Calculated properties

## MoOCl4 adsorbed on Mo(110) precovered with 8.0 Cl per nm², 1.12 nm² cell
r²SCAN+rVV10//rev-vdW-DF2 results
remark: the same calculation in rev-vdW-DF2 missed its lab check on clean surfaces; the layer rearranges into a higher form than its reference, and a lower one may exist; an adsorbed state may be short-lived; it may split as it lands; it binds differently on the clean surface
ΔE_ads relative to the clean surface (positive = weaker adsorption): 4.76 eV

## CH2CHCH2O* on CO-precovered Rh(111), 5.7 CO nm⁻², slab cell with a surface area of 1.57 nm²
rev-vdW-DF2 results
remark: this method missed its lab check on clean surfaces; the clean surface's cell may differ in width
ΔE_ads relative to the clean surface (positive = weaker adsorption): -0.24 eV

## atomic H adsorbed on Ru(0001) precovered with 2.5 (EtCp) per nm², 1.59 nm² cell
rev-vdW-DF2 results
remark: this method missed its lab check on clean surfaces; the clean surface's cell may differ in width
ΔE_ads relative to the clean surface (positive = weaker adsorption): 0.08 eV

## Ir(EtCp)(chd) adsorbed on Ir(211) precovered with 7.7 O per nm², 1.82 nm² cell, chd: 1,3-cyclohexadiene
RPBE//rev-vdW-DF2 results
remark: the same calculation in rev-vdW-DF2 missed its lab check on clean surfaces; it binds differently on the clean surface
ΔE_ads relative to the clean surface (positive = weaker adsorption): 1.91 eV

## CO2 on Al/Ni-terminated NiAl(110) with 8.5 preadsorbed CO per nm², slab cell with a surface area of 0.94 nm²
r²SCAN+rVV10//rev-vdW-DF2 results
remark: the same calculation in rev-vdW-DF2 missed its lab check on clean surfaces; it binds differently on the clean surface
ΔE_ads relative to the clean surface (positive = weaker adsorption): 0.65 eV

## AlH(CH3) adsorbed on Al-terminated θ-CuAl2(001) precovered with 2.2 hfac per nm², 1.83 nm² cell, hfac: hexafluoroacetylacetonate
r²SCAN+rVV10//rev-vdW-DF2 results
remark: the same calculation in rev-vdW-DF2 missed its lab check on clean surfaces; the layer rearranges into a lower form than its reference; the search may have missed a lower arrangement of the layer; the clean surface's cell may differ in width
ΔE_ads relative to the clean surface (positive = weaker adsorption): -0.22 eV